First-principles data

Q: What does DFT-PBE give for a neutral As vacancy (site 2 of 3) in Al7P4As3 (space group R3m) (42-atom cell) (remark: doubtful)?
A: The net spin moment of the cell is 0.111 μB and the largest spin moment on one atom is 0.006 μB.

Task: estimate the DFT-PBE result for In_P[0] (site 1 of 3) in rhombohedral In4P3As (space group R3m) (32-atom supercell) (remark: doubtful).
Answer: net spin moment of the cell 0.220 μB and largest spin moment on one atom 0.030 μB

Task: estimate the r2SCAN+D3(BJ) result for O_i[0] in hexagonal SiO2 (space group P6322) (36-atom supercell).
Answer: net spin moment of the cell 2 μB and largest spin moment on one atom 1.128 μB

Q: What does DFT-r2SCAN give for v_Hf[0] (site 1 of 2) in tetragonal AlHf2VO8 (space group I-4) (24-atom supercell)?
A: The net spin moment of the cell is 4 μB and the largest spin moment on one atom is 0.661 μB.